DFT results

With DFT (PBEsol), we obtain for monoclinic Br1 La1 O2 Sn1 (Cm) a formation energy of -2.36 eV/atom.

With DFT (r2SCAN), we obtain for orthorhombic copper indium gallium telluride (CuInGaTe₄) (P222) a formation energy of -0.30 eV/atom.

With DFT (r2SCAN), we obtain for tetragonal ZrIr₆Al intermetallic (P4/mmm) a formation energy of -0.59 eV/atom.

Calculations on monoclinic Au1 O8 P3 (C2/m) with DFT (r2SCAN) yield a formation energy of -1.87 eV/atom.

Calculations on Sr4SnGeO8 (Cmmm) with DFT (PBEsol) yield a formation energy of -2.53 eV/atom.

With DFT (PBEsol), we obtain for tetragonal Bi2 Cd1 La2 O2 Zn1 (P-4m2) a formation energy of -1.68 eV/atom.

With rSCAN, we obtain for trigonal potassium scandium bromide (KSc₂Br₆) (P-31m) (remark: doubtful: it includes the strain energy of another functional's geometry) a formation energy of -2.00 eV/atom.

With RPA@r²SCAN, we obtain for rhombohedral Ge2 Ir1 Pd1 Si2 (R-3m) a formation energy of -0.16 eV/atom.

With DFT (PBEsol), we obtain for triclinic Al1 Ga1 Mg1 Se3 Te1 (P1) a formation energy of -0.75 eV/atom.

Calculations on tetragonal Y₃PdAg₂ intermetallic (P4/mmm) with MS-PBEl (remark: doubtful: it includes the strain energy of another functional's geometry) yield a formation energy of -0.58 eV/atom.

With MACE-MPA-0+D3(BJ) (machine-learned potential), we obtain for AlCuS2 (R-3m) a formation energy of -0.79 eV/atom.

Calculations on ZrTi2S3Se3 (Cm) with r²SCAN+D3(BJ) yield a formation energy of -1.51 eV/atom.

With RPA@r²SCAN, we obtain for cubic NbRu₂In intermetallic (Fm-3m) (remark: doubtful: it includes the strain energy of another functional's geometry) a formation energy of -0.35 eV/atom.

Calculations on Co5NiSi6 (C2/m) with MACE-MPA-0 (machine-learned potential) yield a formation energy of -0.40 eV/atom.

With SevenNet-l3i5 (machine-learned potential), we obtain for tetragonal cesium indium hydride (Cs₂InH₅) (P4/mmm) a formation energy of -0.04 eV/atom.

With rVV10, we obtain for rhombohedral S1 Se1 Te2 Ti2 (R3m) a formation energy of -0.86 eV/atom.

Calculations on Ca2Ir4ZnSi3 (P-4m2) with BLYP (remark: doubtful: it includes the strain energy of another functional's geometry) yield a formation energy of -0.82 eV/atom.

With vdW-DF2, we obtain for orthorhombic As2 B2 N1 Sb1 (Imm2) (remark: doubtful: it includes the strain energy of another functional's geometry) a formation energy of 0.31 eV/atom.

Calculations on SrPtIn6 (P4/mmm) with AM05 (remark: doubtful: it includes the strain energy of another functional's geometry) yield a formation energy of -0.35 eV/atom.

Calculations on tetragonal lithium manganese arsenide (LiMnAs) (P4/nmm) with MACE-MPA-0 (machine-learned potential) (remark: not the ground state) yield a formation energy of -0.34 eV/atom.

Calculations on Nb2Pt3 (Immm) with LAK (remark: doubtful: it includes the strain energy of another functional's geometry) yield a formation energy of -0.68 eV/atom.

Calculations on orthorhombic C₂H₆ISb (Pbca) with r²SCAN+D3(BJ) yield a formation energy of -0.20 eV/atom.

Calculations on monoclinic As1 Bi1 Nb1 Ta1 (Cm) with WC (remark: doubtful: it includes the strain energy of another functional's geometry) yield a formation energy of -0.09 eV/atom.

Calculations on tetragonal Pt₅NiAg₄ intermetallic (P4/mmm) with DFT (PBEsol) yield a formation energy of 0.03 eV/atom.

With MACE-MPA-0 (machine-learned potential), we obtain for rhombohedral IrCo₄Rh₂ intermetallic (R3m) a formation energy of 0.08 eV/atom.

Calculations on triclinic Ag2 Al1 In1 S2 Se1 Te1 (P1) with DFT (PBEsol) yield a formation energy of -0.46 eV/atom.

With N12, we obtain for BaLi4Sb2 (R-3m) a formation energy of -0.61 eV/atom.

With DFT (LDA), we obtain for trigonal Hf2 Se5 Te1 Zr1 (P3m1) (remark: doubtful: it includes the strain energy of another functional's geometry) a formation energy of -1.27 eV/atom.

Calculations on AgIn6Sb (P4/mmm) with hybrid DFT (HSE06) yield a formation energy of 0.05 eV/atom.

With PET-MAD-S 1.6 (machine-learned potential), we obtain for monoclinic sodium mercury telluride (NaHgTe) (C2/m) (remark: doubtful: it relaxed to a cell whose proportions differ from the given one's by over 8%) a formation energy of -0.61 eV/atom.

With DFT (r2SCAN), we obtain for monoclinic Cs2 S1 Sr2 Te2 (C2/m) a formation energy of -1.66 eV/atom.

With PET-MAD-S 1.6 (machine-learned potential), we obtain for SrAgAs (I41md) a formation energy of -0.86 eV/atom.